Computed values

r2SCAN+rVV10 on rev-vdW-DF2 geometries predicts that an ordered monolayer of the thiol C6H6S (R-SH → RS* + H*, R = phenyl, H* on a surface anion) on clean alpha-Al₂O₃ (0001) (packing density 3.41 molecules/nm², 2 per supercell) (remark: not checked against measurements) has a reaction energy per molecule (from the uncoated surface and the gas, negative if favourable) of -2.05 eV.
r2SCAN+rVV10 on rev-vdW-DF2 geometries gives an ordered monolayer of the thiol C18H38S (R-SH → RS* + H*, R = octadecyl, H* on a surface anion) on bare rutile TiO2(110) (packing density 3.49 molecules/nm², 2 per supercell) (remark: not checked against measurements; sensitive to the slab's thickness; protons moved, so the layer isn't quite the equation's product) a reaction energy per molecule (from the uncoated surface and the gas, negative if favourable) of -2.49 eV.
rev-vdW-DF2 gives an ordered monolayer of the alcohol C12H26O (R-OH → RO* + ½ H2, R = dodecyl) on adsorbate-free Ru(0001) surface (packing density 4.54 molecules/nm², 2 per supercell) (remark: not checked against measurements) a reaction energy per molecule (from the uncoated surface and the gas, negative if favourable) of -1.71 eV, a reaction energy per area (from the uncoated surface and the gas, negative if favourable) of -7.8 eV/nm² and a work function of the uncoated surface of 5.34 eV.
rev-vdW-DF2 gives an ordered monolayer of the phosphonic acid C10H6F17O3P (R-PO(OH)2 → RPO3* + H2, R = 1H,1H,2H,2H-perfluorodecyl) on bare W(110) (2.36 molecules per nm², 1 per cell) (remark: not checked against measurements) a reaction energy per molecule (from the uncoated surface and the gas, negative if favourable) of -3.88 eV, a reaction energy per area (from the uncoated surface and the gas, negative if favourable) of -9.1 eV/nm² and a work function of the uncoated surface of 5.05 eV.
r2SCAN+rVV10 on rev-vdW-DF2 geometries gives an ordered monolayer of the alkyne C6H10 (R-C≡CH → RCC* + ½ H2, R = butyl) on adsorbate-free Co(0001) surface (packing density 4.76 molecules/nm², 1 per supercell) (remark: not checked against measurements) a reaction energy per molecule (from the uncoated surface and the gas, negative if favourable) of -2.24 eV and a work function of the uncoated surface of 5.10 eV.
BEEF-vdW on rev-vdW-DF2 geometries predicts that an ordered monolayer of the thiol C11H25NS (R-SH → RS* + ½ H2, R = 11-aminoundecyl) on adsorbate-free Cu(111) surface (packing density 5.21 molecules/nm², 2 per supercell) (remark: not checked against measurements; without the metal adatoms that real thiolates bind) has a reaction energy per molecule (from the uncoated surface and the gas, negative if favourable) of -1.29 eV.
BEEF-vdW on rev-vdW-DF2 geometries predicts that an ordered monolayer of the phosphonic acid C6H7O3P (R-PO(OH)2 → RPO3H* + H*, R = phenyl, H* on a surface anion) on bare monoclinic HfO₂(001) substrate (packing density 2.53 molecules/nm², 2 per supercell) (remark: not checked against measurements; protons moved, so the layer isn't quite the equation's product; includes a rearrangement of the surface) has a reaction energy per molecule (from the uncoated surface and the gas, negative if favourable) of -3.09 eV.
r2SCAN+rVV10 on rev-vdW-DF2 geometries predicts that an ordered monolayer of the thiol C11H24S (R-SH → RS* + ½ H2, R = undecyl) on adsorbate-free Au(111) surface (packing density 5.49 molecules/nm², 2 per supercell) (remark: not checked against measurements; without the metal adatoms that real thiolates bind; without the herringbone reconstruction) has a reaction energy per molecule (from the uncoated surface and the gas, negative if favourable) of -1.37 eV.
r2SCAN+rVV10 on rev-vdW-DF2 geometries predicts that an ordered monolayer of the thiol C10H5F17S (R-SH → RS* + H*, R = 1H,1H,2H,2H-perfluorodecyl, H* on a surface anion) on bare monoclinic ZrO₂(1̄11) substrate (packing density 2.25 molecules/nm², 1 per supercell) (remark: not checked against measurements) has a reaction energy per molecule (from the uncoated surface and the gas, negative if favourable) of -2.35 eV.
rev-vdW-DF2 predicts that an ordered monolayer of the thiol C12H10S (R-SH → RS* + ½ H2, R = biphenyl-4-yl) on adsorbate-free Pt(111) surface (packing density 5 molecules/nm², 2 per supercell) (remark: not checked against measurements) has a reaction energy per molecule (from the uncoated surface and the gas, negative if favourable) of -1.68 eV, a reaction energy per area (from the uncoated surface and the gas, negative if favourable) of -8.4 eV/nm² and a work function of the uncoated surface of 5.99 eV.
BEEF-vdW on rev-vdW-DF2 geometries predicts that an ordered monolayer of the sulfonic acid C6H6O3S (R-SO3H → RSO3* + H*, R = phenyl, H* on a surface anion) on bare monoclinic WO3(001) (3.69 molecules per nm², 2 per cell) (remark: not checked against measurements; protons moved, so the layer isn't quite the equation's product) has a reaction energy per molecule (from the uncoated surface and the gas, negative if favourable) of -0.97 eV.
r2SCAN+rVV10 on rev-vdW-DF2 geometries gives an ordered monolayer of the thiol C8H18S (R-SH → RS* + ½ H2, R = octyl) on adsorbate-free Mo(110) surface (packing density 4.77 molecules/nm², 1 per supercell) (remark: not checked against measurements) a reaction energy per molecule (from the uncoated surface and the gas, negative if favourable) of -3.25 eV and a work function of the uncoated surface of 4.76 eV.
optB88-vdW on rev-vdW-DF2 geometries predicts that an ordered monolayer of the sulfonic acid C18H38O3S (R-SO3H → RSO3* + H*, R = octadecyl, H* on a surface anion) on clean Cu₂O(111) surface (packing density 3.23 molecules/nm², 1 per supercell) (remark: not checked against measurements; a non-stoichiometric surface may be more stable; includes a rearrangement of the surface) has a reaction energy per molecule (from the uncoated surface and the gas, negative if favourable) of -4.18 eV.
BEEF-vdW on rev-vdW-DF2 geometries gives an ordered monolayer of the aminosilane C6H17NSi (O-H* + R-SiMe2(NMe2) → O-SiMe2R* + HNMe2, R = ethyl) on β-Si3N4(0001) with 6.0 OH and 6.0 NH per nm² (2 molecules per nm², 1 per cell) (remark: not checked against measurements) a reaction energy per molecule (from the uncoated surface and the gas, negative if favourable) of -1.10 eV.
r2SCAN+rVV10 on rev-vdW-DF2 geometries gives an ordered monolayer of the aminosilane C22H49NSi (O-H* + R-SiMe2(NMe2) → O-SiMe2R* + HNMe2, R = octadecyl) on 4H-SiC(0001), with one OH on each top Si atom (3.05 molecules per nm², 1 per cell) (remark: not checked against measurements; on the hexagonally stacked one of this polytype's two terraces) a reaction energy per molecule (from the uncoated surface and the gas, negative if favourable) of -1.39 eV.
r2SCAN+rVV10 on rev-vdW-DF2 geometries gives an ordered monolayer of the thiol C10H5F17S (R-SH → RS* + H*, R = 1H,1H,2H,2H-perfluorodecyl, H* on a surface anion) on bare wurtzite ZnO(10-10) (packing density 2.39 molecules/nm², 2 per supercell) (remark: not checked against measurements) a reaction energy per molecule (from the uncoated surface and the gas, negative if favourable) of -2.89 eV.
optB88-vdW on rev-vdW-DF2 geometries predicts that an ordered monolayer of the thiol C12H26S (R-SH → RS* + ½ H2, R = dodecyl) on adsorbate-free Rh(111) surface (packing density 4.6 molecules/nm², 2 per supercell) (remark: not checked against measurements) has a reaction energy per molecule (from the uncoated surface and the gas, negative if favourable) of -3.27 eV.
rev-vdW-DF2 gives an ordered monolayer of the carboxylic acid C9H18O2 (R-COOH → RCOO* + ½ H2, R = octyl) on clean TiN(100) surface (packing density 4.48 molecules/nm², 2 per supercell) (remark: not checked against measurements) a reaction energy per molecule (from the uncoated surface and the gas, negative if favourable) of -2.90 eV, a reaction energy per area (from the uncoated surface and the gas, negative if favourable) of -13.0 eV/nm² and a work function of the uncoated surface of 3.19 eV.